DFT results

rhombohedral ordered RbMg1.5Cd0.5F6 in #166 by r²SCAN → formation enthalpy -2.95 eV per atom